Computed values

crystal & space group & system & theory & result \\
\hline
HfNiGe2 & P4/nmm & - & GGA-PBEsol & K$_0$ 139 GPa \\
Ag3Cu2Al3 & P3m1 & - & WC & electronic DOS in a window of about ±0.4 eV centered on the Fermi energy 0.305 states/eV per atom \\
monoclinic PdSiS$_3$ & C2/m & iron atom occupying a palladium lattice site, sublattice concentration 1/6 & v2-sregTM & net spin magnetic moment per cell 2.004 μ_B; largest local spin magnetic moment μ$_{spin}$ 1.939 μ_B \\
monoclinic TaSiC$_2$ & Cm & gallium atom occupying a silicon lattice site (site 1 of 2), sublattice concentration 1/12 & HSE & ΔE$_{sub}$ 0.6 eV \\